Computed values

r²SCAN+D3(BJ)-ATM predicts that Ti4Cu5Ag (No. 65) (remark: doubtful: it includes the strain energy of another functional's geometry) has a mixing energy relative to Ti2Cu3 and Ti2Ag3 in the I4/mmm structure of 43.60 meV per atom. PET-OMat-S (machine-learned potential) predicts that a neutral vacancy on the Pt sublattice (V_Pt) in TiCoPtAl (No. 119) (32-atom cell, from the pure elements) has an energy of formation of 2.71 eV. PBEsol gives La3Li3Bi2Sb2 (No. 82) a mixing energy relative to La3Li3Bi4 and La3Li3Sb4 in the I-43d structure of 2.500 meV per atom. HSE06 gives Sc2InF7 (No. 65) a theoretical largest eigenvalue gap in the neighborhood of the Fermi level of 4.947 eV and a theoretical energy gap between occupied and unoccupied states of 4.947 eV. vdW-DF2 gives MgSc2Pd4Sn(11-20) (No. 166) (6.8 Å film) a density of states within about 0.2 eV of the Fermi energy of 0.570 states/eV per atom. r2SCAN predicts that Cs2KIrF6(110) (No. 225) (6.4 Å film) has an IP of 3.93 eV. r2SCAN predicts that RbKNaSb(10-10) (No. 164) (14.6 Å film) has an IP of 2.38 eV. MS0 gives a neutral vacancy on the At sublattice (V_At) (site 2 of 3) in K4NaAt5 (No. 166) (30-atom cell) a total spin magnetic moment of the cell of 1.001 μB and a maximum local spin moment of 0.017 μB. vdW-DF gives IrPdSi2 (No. 26) (remark: doubtful: it includes the strain energy of another functional's geometry) a ΔEf of -0.43 eV/atom. r2SCAN predicts that Pb8Se3Te2S3 (P2/m) (remark: doubtful: the cell and its end members may not have kept one structure) has a mixing energy relative to Pb8Se3Te5 and Pb8Se3S5 in the P2/m structure of 34.21 meV per atom. HISS predicts that a 2D slab of Hf2SSe3 (No. 31) (2 layers) (remark: doubtful) has an electron affinity of 4.89 eV. PBEsol gives the (11-20) surface of SrIrZn2 (R-3m) (10.7 Å film) a γ_surf of 1.21 J/m². SOGGA predicts that In substituting for Ge (site 1 of 3) in La2Cu3GaGe4 (P-4m2) (1 in 16) (remark: doubtful: it includes the strain energy of another functional's geometry) has a substitutional energy of 0.55 eV. PBEsol predicts that CsRbH2Br2Cl2 (C2) has a Hill-averaged shear modulus GH of 5.36 GPa, an E_VRH of 13.97 GPa, a max. Γ phonon freq. (computed cell) of 1259 cm⁻¹, a mixing energy relative to CsRbH2Cl4 and CsRbH2Br4 in the I422 structure of -2.401 meV per atom, a Poisson's ratio (Voigt–Reuss–Hill average) of 0.303 and a polycrystalline P-wave velocity of 2.463 km s⁻¹. PBEsol predicts that Fe3Pt(0001) (No. 194) (10.6 Å film) has a density of states within about 0.2 eV of the Fermi energy of 1.207 states/eV per atom, a spin polarization P close to the Fermi level of -41.57 % and a maximum local spin moment of 2.832 μB. PBEsol predicts that SmZn2Al2(100) (No. 139) (4.1 Å film) (remark: not the ground state) has an average nearest-neighbour interatomic distance of 2.615 angstrom, a vertical distance between the film's topmost and bottommost nuclei of 2.311 angstrom and a minimum interatomic distance of 2.453 angstrom. r2SCAN gives Mg2Sc6C (No. 225) a density of states within about 0.4 eV of the Fermi energy of 0.977 states/eV per atom. PET-MAD-S 1.6 (machine-learned potential) predicts that BaCaAu2 (No. 225) has a Hill-averaged shear modulus GH of 15.52 GPa, an E_VRH of 41.44 GPa, a C11 of 69.83 GPa, a C12 of 28.05 GPa, a C44 of 12.69 GPa and a Poisson's ratio (Voigt–Reuss–Hill average) of 0.336. v2-sregTM gives WMo(010) (No. 38) (8.9 Å film) (remark: doubtful) a density of states within about 0.2 eV of the Fermi energy of 0.864 states/eV per atom. HSE06 predicts that Al5P4Sb (No. 82) has a theoretical energy band gap of 2.05 eV. HSE06 gives Ru2IrSi3 (P4/mmm) (remark: doubtful: it includes the strain energy of another functional's geometry) a ΔEf of -0.66 eV/atom. PBEsol gives a Bi dopant on a Ge site (Bi_Ge) in BeAg2GeS4 (No. 82) (1 in 4) a substitutional energy of 1.54 eV. r2SCAN gives a F dopant on a B site (F_B) (9-fold site) in Nb3B4 (No. 12) (1 in 20) a substitutional energy of 0.68 eV. r2SCAN predicts that a slab cut parallel to the (110) plane of Fe5CoNi4 (about 8 Å thick ({310} on the underlying tetragonal axes), with Mn for the outermost Fe) has a workfunction of 3.94 eV.